## diamond cubic elemental silicon, indium-tellurium pair (In_Si–Te_Si), charge 0, spin 1/2, about C3v symmetry, nucleus: Te with 3 Si at 2.60 to 2.61 Å and 1 In at 2.85 Å, part of the defect, 2.6 Å from the atom with the most spin
DFT-HSE06 results
remark: the cell is far too small for this state; the isotropic part lacks core polarization; in a test radical the isotropic part was over 25% off the all-electron value
A_iso(¹²⁵Te): -2342 MHz
anisotropic ¹²⁵Te hyperfine constant b (A∥ = a + 2b): -31.2 MHz